Calculated properties

Within dielectric-dependent range-separated hybrid r2SCAN, an adsorbed aluminum atom on freestanding single-layer arsenene (β phase) is found to have a highest stable charge of 1 e and a lowest stable charge of -1 e.

A C atom (bonded to 2 H, O and C; one of 4 alike) of intact adsorbed Si(OEt)4 on bare monoclinic-phase HfO2 (001) substrate (surface coverage 0.95 nm⁻²) was studied in r2SCAN+rVV10 (remark: the surface is metastable, as it has a lower form; partly dissociated, with a bond stretched by over 18%; at best metastable, as a reacted form is lower), where its shortest bond length C-H equals 1.09 Å, its longest bond length C-H equals 1.10 Å, its bond length C-O equals 1.43 Å, its bond length C-C equals 1.51 Å and its height above the adsorbate-free surface's top heavy atom equals 2.4 Å.

The F_O–N_O pair in zircon-type HfSiO4 (charge +1, spin 1/2, about Cs symmetry, nucleus: O with 1 Si at 1.63 Å and 2 Hf at 2.10 to 2.32 Å, 2.96 Å from the atom with the most spin, mean of 2 alike) was studied in PBEsol on HSE06 geometries, where its isotropic ¹⁷O hyperfine coupling a equals -3.33 MHz, its axial ¹⁷O hyperfine coupling b (A∥ = a + 2b) equals -2.86 MHz, its quadrupole coupling eQVzz/h of ¹⁷O equals -2.66 MHz and its net spin on the atom (in its Voronoi cell) equals 0.018 electrons.

The Ga_Mg–H_i pair in B1 MgO (charge -1, spin 1/2, about C3v symmetry, nucleus: O with 6 Mg at 2.03 to 2.19 Å and 1 H at 2.09 Å, 3.7 Å from the atom with the most spin) was studied in r2SCAN on HSE06 geometries (remark: this charge is never the stable one; in a test radical the isotropic part was over 25% off the all-electron value), where its isotropic ¹⁷O hyperfine coupling a equals -23.5 MHz and its axial ¹⁷O hyperfine coupling b (A∥ = a + 2b) equals -4.24 MHz.

Within RPBE//r2SCAN+rVV10, the ligand transfer O* + SiF4 → O-SiF3* + F*, which hands F to a top Sn atom (originally bonded to 5 O) on clean SnO2(110) (rutile) (lateral cell area of 1.29 nm²) (remark: not checked against measurements; sensitive to the slab's thickness) is found to have an adsorption energy before reaction (negative if bound) of 0.25 eV, a reaction energy (from the separated reactants to the product) of -0.73 eV and a reaction energy (from the separated reactants to the product, at the best site found) of -0.61 eV.

Within RPBE//rev-vdW-DF2, the splitting of surface-bound N2H4 into surface-bound NH2NH and H on the iridium (111) surface already carrying 1.9 ethylcyclopentadienyl ligands per square nanometer (simulation cell of 1.61 nm² in the surface plane) is found to have an activation barrier from the adsorbed reactant of 1.02 eV and a reverse activation barrier from the separately adsorbed products of 1.27 eV.

the gas-phase formation of SiF(NH2)3 and HF from SiF2(NH2)2 and NH3 by protonolysis was studied in ωB97X-D3(BJ), where its reaction entropy at 298 K and 1 bar equals -4.9 J/(mol K) and its zero-point contribution to the reaction enthalpy equals -4.2 kJ/mol.

A Zn atom (bonded to 4 O; 2.93 Å from the defect) at an O vacancy holding one H (charge +1; as H on metal; the missing O was bonded to 3 Ga; nearest metals Ga at 1.7 Å, Ga at 2.1 Å, Ga at 3.0 Å, Ga at 3.0 Å and Zn at 3.1 Å) in amorphous Ga-Zn oxide (Ga:Zn = 2:1) was studied in LAK on r2SCAN geometries (remark: such values missed their lab check; a learned potential made the glass), where its quadrupole coupling C_Q of ⁶⁷Zn equals -32.8 MHz.

Within LAK on r2SCAN geometries, substitutional Ge_(1−x)Zn_x (Fd-3m, x = 3.12%, [Zn] = 1.4×10²¹ cm⁻³) (periodic dopants in the neutral charge state, undoped r2SCAN lattice vectors, spin-orbit effects omitted, bottom of the conduction band taken at L) (remark: the same calculation in HSE06 missed its lab check) is found to have a calculated change in the band gap (undoped host with as many holes in jellium) of 0.014 eV, a rise of the absorption edge (undoped host with as many holes in jellium) of 1.207 eV, an optical effective mass (undoped host with as many holes in jellium) of 0.375 m_e and a unscreened plasma energy (undoped host with as many holes in jellium) of 3.17 eV.

An O atom (of a hydroxyl; neighbours Ga at 1.86 Å (which has 5 O), Ga at 1.96 Å (6 O); H at 1.014 Å; 1.01 Å from the defect) at an O vacancy holding two H (charge +2; as one H on metal and a hydroxyl; the missing O was bonded to 1 In and 2 Ga; nearest metals Ga at 1.8 Å, Ga at 2.0 Å, In at 2.6 Å, In at 3.3 Å and In at 3.3 Å) in non-crystalline In-Ga oxide of metal composition In:Ga = 2:1 was studied in LAK on r2SCAN geometries (remark: such values missed their lab check; a learned potential made the glass; includes a lasting rearrangement of the glass), where its quadrupole coupling C_Q of ¹⁷O equals 5.38 MHz and its field-gradient asymmetry η equals 0.66.

a substitutional H on an O site in amorphous indium titanium oxide (In/Ti = 5/1) (+1 charge state, H–In bond lengths 1.95 Å and 2.05 Å, shortest H···O distance 2.52 Å) was studied in r²SCAN (remark: a learned potential made the glass; this method's wavenumbers just missed their lab check), where its highest harmonic wavenumber of H equals 1262 cm-1 and its Bader charge of H equals -0.47 e.

Within PBEsol, substitutional Mn on the Co site at the Σ3 (112)[1-10] symmetric tilt grain boundary in CoSi2 (fluorite structure) (solute concentration at the boundary of 1 atom/1.04 nm²) (remark: not checked against measurements; the fracture surfaces are metastable) is found to have a Rice-Wang change in the work of separation per solute atom (negative if embrittling) (solute at its most stable site on either fracture surface) of -0.57 eV.

Within r2SCAN+rVV10, the reaction BH3(g) → BH2* + H* (dissociative adsorption) at two neighbouring top atoms (bare C and bare C) on otherwise H-covered diamond(111) (0.88 nm² cell) (remark: this method missed its lab check on barriers; a spin crossing wasn't calculated; no saddle was found) is found to have an activation barrier (from the start of the path) of 0.00 eV.

Within G0W0@ωB97X-D3(BJ)//ωB97X-D3(BJ), gaseous TeCl(NEt2) (name: chloro(diethylamido)tellurium) (remark: not checked against measurements) is found to have a binding energy of occupied level 8 (counted from the highest, with levels of like energy grouped) of 13.0 eV, a binding energy of occupied level 9 (counted from the highest, with levels of like energy grouped) of 13.4 eV, a binding energy of occupied level 10 (counted from the highest, with levels of like energy grouped) of 13.9 eV, a binding energy of occupied level 11 (counted from the highest, with levels of like energy grouped) of 14.6 eV, a binding energy of occupied level 12 (counted from the highest, with levels of like energy grouped) of 15.9 eV and a binding energy of occupied level 13 (counted from the highest, with levels of like energy grouped) of 16.3 eV.

Within r2SCAN on HSE06 geometries, Cu_Si in 3C-SiC (space group F-43m) (3C polytype, charge -2, spin 1/2, about C1 symmetry, nucleus: C with 3 Si at 1.81 to 1.84 Å and 1 Cu at 2.01 Å, 2.01 Å from the atom with the most spin) (remark: in a test radical the isotropic part was over 25% off the all-electron value) is found to have an isotropic ¹³C hyperfine coupling a of 40.2 MHz and an axial ¹³C hyperfine coupling b (A∥ = a + 2b) of 16.4 MHz.

The reaction Te (adatom) + As (top layer) → Te (top layer) + As (adatom) (an adatom's exchange into the top layer) on clean GaAs(110) (1.35 nm² cell) was studied in rev-vdW-DF2//r2SCAN+rVV10 (remark: not checked against measurements), where its reaction energy equals 0.13 eV.

Within r²SCAN, calcium diffusion by exchange with a vacancy in Re (space group P6_3/mmc) (replacing rhenium, with a rhenium-site vacancy as its partner) is found to have a Bader charge of Ca (at the transition state) of 1.15 e, a magnetic moment of Ca (at the transition state) of 0 μB, a relaxation volume (at the transition state) of 4.9 Å³ and a shortest Ca-Re distance (at the transition state) of 2.72 Å.

Within HSE06, wurtzite GaN with Ca on 4.17% of the cation sites and Ge on 4.17% of the cation sites (stress-free, one quasi-random Ga44Ca2Ge2N48 cell) (remark: not checked against measurements) is found to have a longitudinal sound speed along c at open circuit of 7.98 km/s.

Within r2SCAN on r2SCAN+rVV10 geometries, a C atom (bonded to H and 2 C) of intact adsorbed Pt(MeCp)Me3 on bare Ru(0001) (coverage 0.99 per nm²) (remark: partly dissociated, with a bond stretched by over 18%; at best metastable, as a reacted form is lower) is found to have a Bader charge of C (ground state) of 0.03 e, a Bader charge of C (with the core hole, counting its charge) of -1.22 e and an adsorbate's gain of Bader electrons with the core hole (which overstates the charge transfer) of 0.78.

Within r2SCAN+rVV10, one adsorbed Cu atom on a (111)-oriented Au substrate compressed by 1.5% along both in-plane directions (remark: this method missed its lab check on metal adatoms) is found to have an adsorption energy from the free atom (negative if bound) of -2.973 eV.

Within r2SCAN+rVV10, layered hexagonal GaN (layers constrained to be planar) doped with 18.8% Ca on the cation sublattice and charge-compensated by 6.25% vacancies on the N sublattice (cell and ions relaxed to zero stress, single Ga39Ca9N45 SQS cell) (remark: not checked against measurements) is found to have an energy relative to the wurtzite phase of 293.3 meV per formula unit.

Within RPBE on r2SCAN geometries, Cd dissolved in Ti2N (space group P4_2/mnm) (Δμ_i ≤ 0 and vacancy E_f ≥ 0 as the only bounds on the rich limits, no limits from other compounds) (remark: not checked against measurements) is found to have an equilibrium activation energy of diffusion as an interstitial, from its most stable site (Ti-rich) of 2.57 eV and an equilibrium activation energy of diffusion as an interstitial, from its most stable site (N-rich) of 4.35 eV.

Within HSE06 on r2SCAN+rVV10 geometries, NaCl-type GaN with 16.7% Be and 16.7% Ge substitution on the cation sublattice (cell and ions relaxed to zero stress, single Ga32Be8Ge8N48 SQS cell) (remark: this method missed its lab check) is found to have a calculated band gap (counting any defect levels) of 2.25 eV.

One NH3 molecule in non-crystalline As2Se3 (min.-energy site, 1 cell, d(center–nearest atom) = 2.76 Å in pristine glass, min. contact d(N···As) = 2.42 Å) was studied in PBE0-D3(BJ) on r2SCAN+rVV10 geometries (remark: not checked against measurements; a learned potential made the glass), where its solution energy (from the free gas, negative if bound) equals -0.79 eV.

Within r2SCAN+rVV10, WCl5 on freestanding 1L-WSe2 (molecularly adsorbed at 0.66 per nm²) (remark: the gap nearly closes, so it's sensitive to the cell and method) is found to have a shortest nonbonded distance from adsorbate Cl to surface Se of 3.63 Å and a largest change in W-Cl bond length on adsorption of 0.012 Å.

Within r²SCAN, Y at the Σ9 (114)[1-10] symmetric tilt grain boundary in bcc Mo (one solute atom per 0.84 nm²) (remark: only its sign was checked against measurements) is found to have a Rice-Wang change in the work of separation per solute atom (negative if embrittling) (solute left where the cleavage finds it) of -0.71 eV and a change in the work of separation per area (solute left where the cleavage finds it) of -0.14 J/m².

Within HSE06, the Mg_Ga–H_i pair in zinc-blende GaP (space group F-43m) (charge -1, spin 1/2, about Cs symmetry, nucleus: Mg with 1 H at 2.13 Å and 4 P at 2.44 to 2.49 Å, part of the defect, 3.92 Å from the atom with the most spin) (remark: this charge is never the stable one; the isotropic part lacks core polarization) is found to have an isotropic ²⁵Mg hyperfine coupling a of -6.93 MHz and an axial ²⁵Mg hyperfine coupling b (A∥ = a + 2b) of -0.51 MHz.

Fe on La's site in hexagonal La2O3 (space group P-3m1) (charge +3, spin 2, about C1 symmetry, nucleus: La with 7 O at 2.32 to 2.79 Å, 3.44 Å from the atom with the most spin) was studied in r2SCAN on HSE06 geometries (remark: this charge is never the stable one; a lower, rearranged state exists), where its net spin on the atom (in its Voronoi cell) equals 0.006 electrons.

Within rev-vdW-DF2, Al(iPr-amd)(C2H5)2 adsorbed on Al/Cu-terminated η2-CuAl(001) (axes b < c < a) (iPr-amd: N,N'-diisopropylacetamidinate) (remark: some starts fell apart, so it may be short-lived) is found to have a zero-point energy change on adsorption of 0.01 eV, a net Bader charge on the adsorbate of -1.70 e, a work function change on adsorption (one adsorbate per 1.48 nm²) of -0.31 eV and a highest harmonic wavenumber of the adsorbate of 3049 cm-1.

The band of the bend of SH bonded to Hf and Zn (the 2nd highest in wavenumber of 4 such; one mode per cell) at the reacting site after the step S-H* + HfCl4 → S-HfCl3* + HCl on zinc-blende ZnS(110), with one H2S for each top Zn, a third of them split into SH and H (1.2 nm² cell) was studied in rev-vdW-DF2 (remark: the product may have lower forms), where its harmonic wavenumber equals 606 cm-1.

Within r²SCAN, an additional C atom in a-Ti42Si8N50 (in one cell, at the most stable site, with nearby atoms Si 1.92, Si 1.96, Ti 2.25, Ti 2.25, Ti 2.32, Ti 2.36 Å away) (remark: a most stable site has a host atom moved to another place, and a lower one may have been missed; a learned potential made the glass) is found to have a Bader charge of C of -2.42 e, a rough partial volume of C of -3.8 Å³ and a largest displacement of a host atom (one of N) of 3.13 Å.

Within r²SCAN, the Cl_Te–P_Te pair in ZnTe (space group F-43m) (charge 0, Cs symmetry, atom: the defect's Cl, with 3 Zn as neighbours) is found to have a single-atom (Einstein) wavenumber (stiffest axis, with all other atoms held) of 132 cm-1, a single-atom (Einstein) wavenumber (middle axis, with all other atoms held) of 124 cm-1 and a single-atom (Einstein) wavenumber (softest axis, with all other atoms held) of 110 cm-1.